DFT results

vacancy-ordered double perovskite K$_{2}$TiCl$_{6}$ (111) (space group Fm$\bar{3}$m), film thickness 22.5 Å; r2SCAN+rVV10; γ$_{surf}$: 0.16 J/m^2